{"formula": "wurtzite AlN with 4.17% Mg and 4.17% Sn on the cation sublattice", "case": "unstressed, disorder represented by a single Al44Mg2Sn2N48 quasirandom cell", "xc": "LDA", "remark": "the same calculation in r2SCAN+rVV10 missed its lab check", "high-frequency dielectric constant perpendicular to the c axis": 4.57, "electronic dielectric constant along [0001]": 4.80}
{"formula": "wurtzite ZnO with Na on 4.17% of the cation sites and compensating vacancies on 2.08% of the O sites", "case": "stress-free, one quasi-random Zn46Na2O47 cell", "xc": "r2SCAN", "remark": "the same calculation in r2SCAN+rVV10 missed its lab check", "high-frequency dielectric constant perpendicular to the c axis": 4.30, "electronic dielectric constant along [0001]": 4.33}
{"formula": "wurtzite GaN with Be on 16.7% of the cation sites and Ti on 16.7% of the cation sites", "case": "stress-free, one quasi-random Ga32Be8Ti8N48 cell", "xc": "r²SCAN+rVV10", "remark": "this method missed its lab check", "high-frequency dielectric constant perpendicular to the c axis": 5.95, "electronic dielectric constant along [0001]": 6.22}
{"formula": "GaN (wurtzite), Sc content 25% of cation sites", "case": "(0001) film, biaxial strain ε = -2%, one quasi-random cation arrangement in a Ga36Sc12N48 cell", "xc": "LDA", "remark": "the same calculation in r2SCAN+rVV10 missed its lab check", "high-frequency dielectric constant perpendicular to the c axis": 5.97, "electronic dielectric constant along [0001]": 6.21}
{"formula": "wurtzite AlN with Y on 25% of the cation sites, with the dopants confined to every second basal plane", "case": "stress-free, Al36Y12N48 cell", "xc": "r2SCAN", "remark": "the same calculation in r2SCAN+rVV10 missed its lab check", "high-frequency dielectric constant perpendicular to the c axis": 5.08, "electronic dielectric constant along [0001]": 4.92}
{"formula": "wurtzite AlN with 16.7% Zn and 16.7% Si on the cation sublattice", "case": "(0001) film, biaxial strain ε = +2%, one quasi-random cation arrangement in an Al32Zn8Si8N48 cell", "xc": "r²SCAN+rVV10", "remark": "this method missed its lab check", "high-frequency dielectric constant perpendicular to the c axis": 4.53, "electronic dielectric constant along [0001]": 4.66}
{"formula": "wurtzite AlN with 12.5% Sr and 12.5% Ti on the cation sublattice", "case": "unstressed, disorder represented by a single Al36Sr6Ti6N48 quasirandom cell", "xc": "r²SCAN+rVV10", "remark": "this method missed its lab check", "high-frequency dielectric constant perpendicular to the c axis": 5.12, "electronic dielectric constant along [0001]": 5.33}
{"formula": "GaN (wurtzite), Sc content 12.5% of cation sites", "case": "unstressed, disorder represented by a single Ga42Sc6N48 quasirandom cell", "xc": "HSE06", "remark": "the same calculation in r2SCAN+rVV10 missed its lab check", "high-frequency dielectric constant perpendicular to the c axis": 5.21, "electronic dielectric constant along [0001]": 5.35}
{"formula": "wurtzite GaN with Lu on 33.3% of the cation sites", "case": "(0001) film at -3% biaxial strain, one quasi-random Ga32Lu16N48 cell", "xc": "LDA", "remark": "the same calculation in r2SCAN+rVV10 missed its lab check", "high-frequency dielectric constant perpendicular to the c axis": 6.21, "electronic dielectric constant along [0001]": 6.37}
{"formula": "wurtzite GaN with 4.17% Mg and 4.17% Hf on the cation sublattice", "case": "unstressed, disorder represented by a single Ga44Mg2Hf2N48 quasirandom cell", "xc": "LDA", "remark": "the same calculation in r2SCAN+rVV10 missed its lab check", "high-frequency dielectric constant perpendicular to the c axis": 5.72, "electronic dielectric constant along [0001]": 5.91}
{"formula": "wurtzite GaN with Ca on 8.33% of the cation sites and Zr on 8.33% of the cation sites", "case": "(0001) film at +2% biaxial strain, one quasi-random Ga40Ca4Zr4N48 cell", "xc": "r2SCAN", "remark": "the same calculation in r2SCAN+rVV10 missed its lab check", "high-frequency dielectric constant perpendicular to the c axis": 5.86, "electronic dielectric constant along [0001]": 5.93}
{"formula": "wurtzite AlN", "case": "(0001) film at 0% biaxial strain", "xc": "LDA", "remark": "the same calculation in r2SCAN+rVV10 missed its lab check", "high-frequency dielectric constant perpendicular to the c axis": 4.44, "electronic dielectric constant along [0001]": 4.67}
{"formula": "cation-deficient wurtzite AlN with 2.08% of cation sites vacant to compensate Hf on 6.25% of cation sites", "case": "(0001) film, biaxial strain ε = +3%, one quasi-random cation arrangement in an Al44Hf3N48 cell", "xc": "LDA", "remark": "the same calculation in r2SCAN+rVV10 missed its lab check", "high-frequency dielectric constant perpendicular to the c axis": 4.76, "electronic dielectric constant along [0001]": 4.99}
{"formula": "wurtzite Al0.75Sc0.25N with 8.33% Zn and 8.33% Si on the cation sublattice", "case": "unstressed, disorder represented by a single Al28Sc12Si4Zn4N48 quasirandom cell", "xc": "LDA", "remark": "the same calculation in r2SCAN+rVV10 missed its lab check", "high-frequency dielectric constant perpendicular to the c axis": 5.34, "electronic dielectric constant along [0001]": 5.62}
{"formula": "AlN (wurtzite), Er content 25% of cation sites", "case": "unstressed, disorder represented by a single Al36Er12N48 quasirandom cell", "xc": "LDA", "remark": "the same calculation in r2SCAN+rVV10 missed its lab check", "high-frequency dielectric constant perpendicular to the c axis": 5.31, "electronic dielectric constant along [0001]": 5.45}
{"formula": "wurtzite AlN with 16.7% Ca and 16.7% Ti on the cation sublattice", "case": "(0001) film, biaxial strain ε = -2%, one quasi-random cation arrangement in an Al32Ca8Ti8N48 cell", "xc": "r2SCAN", "remark": "the same calculation in r2SCAN+rVV10 missed its lab check", "high-frequency dielectric constant perpendicular to the c axis": 5.13, "electronic dielectric constant along [0001]": 5.32}
{"formula": "wurtzite GaN with 12.5% Sr and 12.5% Ge on the cation sublattice", "case": "unstressed, disorder represented by a single Ga36Sr6Ge6N48 quasirandom cell", "xc": "r2SCAN", "remark": "the same calculation in r2SCAN+rVV10 missed its lab check", "high-frequency dielectric constant perpendicular to the c axis": 5.82, "electronic dielectric constant along [0001]": 5.88}
{"formula": "AlN (wurtzite), Lu content 41.7% of cation sites", "case": "unstressed, disorder represented by a single Al28Lu20N48 quasirandom cell", "xc": "r²SCAN+rVV10", "remark": "this method missed its lab check", "high-frequency dielectric constant perpendicular to the c axis": 5.18, "electronic dielectric constant along [0001]": 5.37}
{"formula": "wurtzite AlN with 12.5% Mg and 12.5% Si on the cation sublattice", "case": "unstressed, disorder represented by a single Al36Mg6Si6N48 quasirandom cell", "xc": "LDA", "remark": "the same calculation in r2SCAN+rVV10 missed its lab check", "high-frequency dielectric constant perpendicular to the c axis": 4.50, "electronic dielectric constant along [0001]": 4.74}
{"formula": "Al0.67Sc0.33N (wurtzite), La content 16.7% of cation sites", "case": "(0001) film, biaxial strain ε = -3%, one quasi-random cation arrangement in an Al24Sc16La8N48 cell", "xc": "PBEsol", "remark": "the same calculation in r2SCAN+rVV10 missed its lab check", "high-frequency dielectric constant perpendicular to the c axis": 6.46, "electronic dielectric constant along [0001]": 6.57}
{"formula": "wz-AlN with In on 8.33% of all cation sites, added plane by plane to adjacent (0001) layers", "case": "unstrained Al44In4N48 supercell", "xc": "r2SCAN", "remark": "the same calculation in r2SCAN+rVV10 missed its lab check", "high-frequency dielectric constant perpendicular to the c axis": 4.37, "electronic dielectric constant along [0001]": 4.57}
{"formula": "Al0.75Sc0.25N (wurtzite), B content 8.33% of cation sites", "case": "(0001) film, biaxial strain ε = -1%, one quasi-random cation arrangement in an Al32Sc12B4N48 cell", "xc": "r²SCAN+rVV10", "remark": "this method missed its lab check", "high-frequency dielectric constant perpendicular to the c axis": 4.89, "electronic dielectric constant along [0001]": 5.08}
{"formula": "cation-deficient wurtzite Al0.75Sc0.25N with 2.08% of cation sites vacant to compensate Si on 6.25% of cation sites", "case": "(0001) film, biaxial strain ε = -1%, one quasi-random cation arrangement in an Al32Sc12Si3N48 cell", "xc": "r2SCAN", "remark": "the same calculation in r2SCAN+rVV10 missed its lab check", "high-frequency dielectric constant perpendicular to the c axis": 4.77, "electronic dielectric constant along [0001]": 4.99}
{"formula": "wurtzite AlN with 16.7% Zn and 16.7% Hf on the cation sublattice", "case": "(0001) film, biaxial strain ε = 0%, one quasi-random cation arrangement in an Al32Zn8Hf8N48 cell", "xc": "PBEsol", "remark": "the same calculation in r2SCAN+rVV10 missed its lab check", "high-frequency dielectric constant perpendicular to the c axis": 5.54, "electronic dielectric constant along [0001]": 5.82}
{"formula": "Sc-doped wurtzite AlN (16.7% of cations replaced), dopants in full columns along [0001]", "case": "unstrained Al40Sc8N48 supercell", "xc": "PBEsol", "remark": "the same calculation in r2SCAN+rVV10 missed its lab check", "high-frequency dielectric constant perpendicular to the c axis": 5.00, "electronic dielectric constant along [0001]": 5.23}
{"formula": "Al0.75Sc0.25N (wurtzite), Y content 16.7% of cation sites", "case": "(0001) film, biaxial strain ε = -3%, one quasi-random cation arrangement in an Al28Sc12Y8N48 cell", "xc": "PBEsol", "remark": "the same calculation in r2SCAN+rVV10 missed its lab check", "high-frequency dielectric constant perpendicular to the c axis": 5.73, "electronic dielectric constant along [0001]": 5.91}
{"formula": "ZnO (wurtzite), Sr content 33.3% of cation sites", "case": "unstressed, disorder represented by a single Zn32Sr16O48 quasirandom cell", "xc": "r²SCAN+rVV10", "remark": "this method missed its lab check", "high-frequency dielectric constant perpendicular to the c axis": 3.97, "electronic dielectric constant along [0001]": 3.96}
{"formula": "cation-deficient wurtzite ZnO with 6.25% of cation sites vacant to compensate Al on 12.5% of cation sites", "case": "unstressed, disorder represented by a single Zn39Al6O48 quasirandom cell", "xc": "LDA", "remark": "the same calculation in r2SCAN+rVV10 missed its lab check", "high-frequency dielectric constant perpendicular to the c axis": 4.34, "electronic dielectric constant along [0001]": 4.42}
{"formula": "cation-deficient wurtzite Al0.67Sc0.33N with 2.08% of cation sites vacant to compensate Ti on 6.25% of cation sites", "case": "unstressed, disorder represented by a single Al28Sc16Ti3N48 quasirandom cell", "xc": "HSE06", "remark": "the same calculation in r2SCAN+rVV10 missed its lab check", "high-frequency dielectric constant perpendicular to the c axis": 4.99, "electronic dielectric constant along [0001]": 5.26}
{"formula": "wurtzite GaN with Gd on 8.33% of the cation sites", "case": "stress-free, one quasi-random Ga44Gd4N48 cell", "xc": "r2SCAN", "remark": "the same calculation in r2SCAN+rVV10 missed its lab check", "high-frequency dielectric constant perpendicular to the c axis": 5.64, "electronic dielectric constant along [0001]": 5.78}
{"formula": "wurtzite AlN with 4.17% In and 4.17% Lu on the cation sublattice", "case": "unstressed, disorder represented by a single Al44In2Lu2N48 quasirandom cell", "xc": "r2SCAN", "remark": "the same calculation in r2SCAN+rVV10 missed its lab check", "high-frequency dielectric constant perpendicular to the c axis": 4.39, "electronic dielectric constant along [0001]": 4.57}
{"formula": "wurtzite Ga0.75Sc0.25N with Lu on 12.5% of the cation sites", "case": "stress-free, one quasi-random Ga30Sc12Lu6N48 cell", "xc": "PBEsol", "remark": "the same calculation in r2SCAN+rVV10 missed its lab check", "high-frequency dielectric constant perpendicular to the c axis": 6.31, "electronic dielectric constant along [0001]": 6.58}